Calculated properties

PET-MAD-S 1.6 (machine-learned potential) predicts that neutral antisite silver on the strontium sublattice in SrAg2Te2 in I4/mmm, no. 139 (25-atom supercell, elemental reference states) has a defect formation enthalpy ΔH_f of 4.49 eV.